Calculated properties

| Crystal | Space group | Method | Remark | Result | experiment |
|---|---|---|---|---|---|
| Cu3Ni(OH)6Cl2 | R-3m | r2SCAN+U | - | phonon cut-off frequency ν_max 3526 cm-1; highest zone-center longitudinal optical phonon frequency 3526 cm-1; average phonon frequency 771 cm-1; Debye characteristic temperature from the first moment of the phonon spectrum 1479 K; largest gap in the phonon spectrum 2437 cm-1; zero-point energy 143.4 meV atom⁻¹ | - |
| Sr2InMoO6 | P21/c | r2SCAN+U | - | phonon cut-off frequency ν_max 784 cm-1; average phonon frequency 304 cm-1; Debye characteristic temperature from the first moment of the phonon spectrum 584 K; largest gap in the phonon spectrum 78 cm-1; zero-point energy 56.6 meV atom⁻¹; specific isochoric heat capacity cv at T = 298 K 0.422 J g⁻¹ K⁻¹ | - |
| BaGaH5 | P21 | r2SCAN | - | phonon cut-off frequency ν_max 2013 cm-1; highest zone-center longitudinal optical phonon frequency 2013 cm-1; average phonon frequency 712 cm-1; Debye characteristic temperature from the first moment of the phonon spectrum 1366 K; largest gap in the phonon spectrum 866 cm-1; zero-point energy 132.4 meV atom⁻¹ | - |
| CsPbVO4 | P21/m | r2SCAN | - | phonon cut-off frequency ν_max 910 cm-1; highest zone-center longitudinal optical phonon frequency 910 cm-1 | - |
| BaLu2O4 | Fd-3m | r2SCAN | - | phonon cut-off frequency ν_max 593 cm-1; average phonon frequency 273 cm-1; Debye characteristic temperature from the first moment of the phonon spectrum 523 K; largest gap in the phonon spectrum 42 cm-1; zero-point energy 50.7 meV atom⁻¹; specific isochoric heat capacity cv at T = 298 K 0.267 J g⁻¹ K⁻¹ | - |
| C6H12MnN8O2 | C2/c | r2SCAN+rVV10 | - | phonon cut-off frequency ν_max 3380 cm-1; highest zone-center longitudinal optical phonon frequency 3380 cm-1; average phonon frequency 1061 cm-1; Debye characteristic temperature from the first moment of the phonon spectrum 2036 K; largest gap in the phonon spectrum 832 cm-1; zero-point energy 197.4 meV atom⁻¹ | - |
| ordered TiGe0.75Si0.25 | P21/m | r2SCAN | may be too low, without LO-TO splitting | phonon cut-off frequency ν_max 408 cm-1 | - |
| Ba2AlH7 | C2/c | r2SCAN | - | phonon cut-off frequency ν_max 1553 cm-1; highest zone-center longitudinal optical phonon frequency 1552 cm-1; average phonon frequency 706 cm-1; Debye characteristic temperature from the first moment of the phonon spectrum 1354 K; largest gap in the phonon spectrum 194 cm-1; zero-point energy 131.2 meV atom⁻¹ | - |
| CsOH·3H2O | P21/c | r2SCAN+rVV10 | - | phonon cut-off frequency ν_max 3540 cm-1; highest zone-center longitudinal optical phonon frequency 3540 cm-1; average phonon frequency 1097 cm-1; Debye characteristic temperature from the first moment of the phonon spectrum 2104 K; largest gap in the phonon spectrum 795 cm-1; zero-point energy 204.0 meV atom⁻¹ | - |
| germanium(IV) oxide (GeO2) | Cc | r2SCAN | - | phonon cut-off frequency ν_max 1018 cm-1; highest zone-center longitudinal optical phonon frequency 1018 cm-1 | - |
| 6R-plumbous iodide | - | r2SCAN+rVV10 | - | phonon cut-off frequency ν_max 127 cm-1; highest zone-center longitudinal optical phonon frequency 125 cm-1; average phonon frequency 65 cm-1; Debye characteristic temperature from the first moment of the phonon spectrum 124 K; largest gap in the phonon spectrum 8 cm-1; zero-point energy 12.0 meV atom⁻¹ | PbI2 (CdI2 type, P-3m1): Debye temperature 99.4 K (298 K, from elastic constants, Hill average from single-crystal constants, Brillouin scattering) |
| Na3CaMg3AlF14 | R-3m | r2SCAN | - | phonon cut-off frequency ν_max 669 cm-1; highest zone-center longitudinal optical phonon frequency 669 cm-1; average phonon frequency 296 cm-1; Debye characteristic temperature from the first moment of the phonon spectrum 568 K; largest gap in the phonon spectrum 27 cm-1; zero-point energy 55.1 meV atom⁻¹ | - |
| MgGaRhO4 | Imma | r2SCAN | - | phonon cut-off frequency ν_max 739 cm-1; highest zone-center longitudinal optical phonon frequency 739 cm-1; average phonon frequency 405 cm-1; Debye characteristic temperature from the first moment of the phonon spectrum 778 K; largest gap in the phonon spectrum 0 cm-1; zero-point energy 75.4 meV atom⁻¹ | - |
| ordered SrCd0.5Zn0.5OS | P3m1 | r2SCAN | - | phonon cut-off frequency ν_max 620 cm-1; highest zone-center longitudinal optical phonon frequency 620 cm-1; average phonon frequency 215 cm-1; Debye characteristic temperature from the first moment of the phonon spectrum 413 K; largest gap in the phonon spectrum 50 cm-1; zero-point energy 40.1 meV atom⁻¹ | - |
| K3Zn2F7 | I4/mmm | r2SCAN | - | phonon cut-off frequency ν_max 524 cm-1; highest zone-center longitudinal optical phonon frequency 484 cm-1; average phonon frequency 208 cm-1; Debye characteristic temperature from the first moment of the phonon spectrum 399 K; largest gap in the phonon spectrum 0 cm-1; zero-point energy 38.7 meV atom⁻¹ | - |
| double perovskite La2NiRuO6 | - | r2SCAN+U | may be too low, without LO-TO splitting | phonon cut-off frequency ν_max 668 cm-1 | - |